Pb2Fr2S3 in I2_13, No. 199
functional: r²SCAN+rVV10
field gradient Vzz (Fr): 11.2 ×10²¹ V/m²
field gradient's asymmetry (Fr): 0.00
field gradient Vzz (Pb): -13.5 ×10²¹ V/m²
field gradient's asymmetry (Pb): 0.00
field gradient Vzz (S): 12.6 ×10²¹ V/m²
field gradient's asymmetry (S): 0.22